monoclinic Ge₃S₅Se (space group Cm, #8), biaxially strained by +3% in the (001) plane / rVV10 / lowest optical phonon at the zone centre (negative if imaginary) 62.01 cm⁻¹
cubic Zr₂MoAu (space group Fm3̄m, #225), +3% biaxial (001) strain at constant perpendicular cell length / HISS / lowest optical phonon at the zone centre (negative if imaginary) 113.9 cm⁻¹
orthorhombic KTlS₃ (space group Cmc2₁, #36), shear strain of +2.25% between the [001] and [010] directions / DFT (PBEsol) / lowest optical phonon at the zone centre (negative if imaginary) 19.51 cm⁻¹
hexagonal Y₂Ni₂GeSi (space group P6̄m2, #187) / PET-OMat-S (machine-learned potential) / lowest optical phonon at the zone centre (negative if imaginary) 45.03 cm⁻¹
MgZn5O6 (space group P3m1) / DFT (PBEsol) / lowest optical phonon at the zone centre (negative if imaginary) 51.20 cm⁻¹
hexagonal Zr₂NbC (space group P6̄m2, #187) / DFT (PBEsol) / lowest optical phonon at the zone centre (negative if imaginary) -97.41 cm⁻¹
hexagonal Sc₂AsBi (space group P6₃/mmc, #194), pressure: 1.5 GPa / r2SCAN meta-GGA / lowest optical phonon at the zone centre (negative if imaginary) 61.27 cm⁻¹
MgCdSi2As4 (space group I-4) / r2SCAN meta-GGA / lowest optical phonon at the zone centre (negative if imaginary) 65.21 cm⁻¹ / mean lattice thermal conductivity at 300 K 10.32 W/(m K) / lattice thermal conductivity across the c axis at 300 K 10.49 W/(m K) / lattice thermal conductivity along the c axis at 300 K 9.972 W/(m K) / mean lattice thermal conductivity at 300 K with a single isotope of each element 10.51 W/(m K)
tetragonal Ba₄LiZn (space group P4/mmm, #123) / HSE06 hybrid DFT / lowest optical phonon at the zone centre (negative if imaginary) 26.33 cm⁻¹
rhombohedral HgZn₃SeTe₃ (space group R3m, #160) / PBEsol+D3(BJ) / lowest optical phonon at the zone centre (negative if imaginary) 21.22 cm⁻¹
cubic ZnPdP (space group F4̄3m, #216) / DFT (PBEsol) / lowest optical phonon at the zone centre (negative if imaginary) 122.7 cm⁻¹
tetragonal HfTiWSn (space group P4mm, #99) / DFT (PBEsol) / lowest optical phonon at the zone centre (negative if imaginary) 122.8 cm⁻¹ / resistivity from phonons at 300 K (in the basal plane) 34.66 μΩ cm / resistivity from phonons at 300 K (along c) 29.97 μΩ cm / electron-phonon coupling constant λ 0.358 / electrons' mean free path at 300 K 6.099 nm
hexagonal CuYGe (space group P6₃mc, #186) / r2SCAN meta-GGA (remark: doubtful) / lowest optical phonon at the zone centre (negative if imaginary) 27.67 cm⁻¹
cubic Mn₂RuSn (space group F4̄3m, #216), using the Mn₂FeSn cell parameters / PET-OMat-S (machine-learned potential) / lowest optical phonon at the zone centre (negative if imaginary) 213.4 cm⁻¹
trigonal InGaAl₄As₆ (space group P3m1, #156) / DFT (PBEsol) / lowest optical phonon at the zone centre (negative if imaginary) 34.14 cm⁻¹ / mean lattice thermal conductivity at 300 K 19.34 W/(m K) / lattice thermal conductivity across the c axis at 300 K 23.90 W/(m K) / mean lattice thermal conductivity at 300 K with a single isotope of each element 19.44 W/(m K)
stannite-type Cu₂HgSnSe₄, uniaxial ε_[110] = +1.5%, ε_⊥ = 0 / r2SCAN meta-GGA / lowest optical phonon at the zone centre (negative if imaginary) 36.25 cm⁻¹
pyrochlore Sc2Si2O7 (space group Fd-3m) / PET-OMAD-S+D3(BJ) (machine-learned potential) / lowest optical phonon at the zone centre (negative if imaginary) 67.87 cm⁻¹
cubic MnPd₂Pb (space group Fm3̄m, #225) / optB86b-vdW / lowest optical phonon at the zone centre (negative if imaginary) 94.42 cm⁻¹
tetragonal HfFeNiSi₂ (space group I4̄m2, #119) / PET-OMat-S (machine-learned potential) / lowest optical phonon at the zone centre (negative if imaginary) 125.1 cm⁻¹
orthorhombic TiCoCuAl (space group Pmm2, #25) / EAM (force field) (remark: doubtful: it relaxed to a cell whose proportions differ from the given one's by over 8%) / lowest optical phonon at the zone centre (negative if imaginary) 101.1 cm⁻¹
rhombohedral cadmium(II) oxide (space group R3m, #160) / r2SCAN meta-GGA / lowest optical phonon at the zone centre (negative if imaginary) 37.29 cm⁻¹
monoclinic Ba₂Sr₂AsSbCl₂ (space group P2/m, #10) / MACE-MPA-0 (machine-learned potential) / lowest optical phonon at the zone centre (negative if imaginary) -36.52 cm⁻¹
cubic TiCr₂ (space group Fd3̄m, #227), shear strain of +2.25% between the [001] and [110] directions / r2SCAN meta-GGA / lowest optical phonon at the zone centre (negative if imaginary) 234.8 cm⁻¹
orthorhombic ZrSi₂CGe₂ (space group Imm2, #44), biaxially strained by -1.5% in the (100) plane / DFT (PBEsol) / lowest optical phonon at the zone centre (negative if imaginary) 31.51 cm⁻¹
monoclinic CuNbO₃ (space group C2/m, #12), biaxially strained by -1% in the (001) plane / r2SCAN meta-GGA / lowest optical phonon at the zone centre (negative if imaginary) 38.79 cm⁻¹
tetragonal ZrRuAg₂ (space group I4/mmm, #139) / SevenNet-l3i5 (machine-learned potential) / lowest optical phonon at the zone centre (negative if imaginary) 53.45 cm⁻¹
tetragonal Mo₄WRu₃ (space group P4/mmm, #123) / MACE-MPA-0 (machine-learned potential) / lowest optical phonon at the zone centre (negative if imaginary) -60.52 cm⁻¹
trigonal thallium aluminum molybdate (space group P3̄m1, #164) / r2SCAN meta-GGA / lowest optical phonon at the zone centre (negative if imaginary) -27.85 cm⁻¹ / mean electronic relative permittivity 3.257 / long-wavelength refractive index (mean over directions) 1.805
L12 CrNi₃ / HSE06 hybrid DFT (remark: doubtful) / lowest optical phonon at the zone centre (negative if imaginary) 205.7 cm⁻¹
PtNi2Si4 (space group R-3m), at 6 GPa / DFT (PBEsol) / lowest optical phonon at the zone centre (negative if imaginary) 79.96 cm⁻¹
tetragonal MgTaCo₂ (space group P4/mmm, #123), biaxially strained by -0.8% in the (001) plane / PET-OMat-S (machine-learned potential) / lowest optical phonon at the zone centre (negative if imaginary) 147.3 cm⁻¹
orthorhombic Hf₂RuN₃ (space group Immm, #71) / DFT (PBEsol) / lowest optical phonon at the zone centre (negative if imaginary) -105.3 cm⁻¹